{"formula": "Cs3Ga9Al4As10", "sg": "Pm-3", "xc": "HSE06", "computed bandgap [eV]": 0.08}
{"formula": "ZnBe3O4", "sg": "#121", "xc": "r²SCAN+rVV10", "computed bandgap [eV]": 5.13}
{"formula": "Ca16Pt7", "sg": "#225", "xc": "r2SCAN", "computed bandgap [eV]": 0.00}
{"formula": "Cd9Zn2InPTe11", "sg": "#156", "xc": "HSEsol", "computed bandgap [eV]": 1.38}
{"formula": "Tl2ReTc3O16", "sg": "#2", "xc": "HSE06", "computed bandgap [eV]": 2.90}
{"formula": "thortveitite-type In2Ge2O7", "sg": "#12", "xc": "an optimally tuned hybrid with spin-orbit coupling", "computed bandgap [eV]": 5.12, "experiment": "band gap = 4.43 eV"}
{"formula": "NiPd3", "sg": "#221", "xc": "r2SCAN", "computed bandgap [eV]": 0.00}
{"formula": "SrFeN2", "sg": "P-1", "xc": "HSE06", "computed bandgap [eV]": 0.97}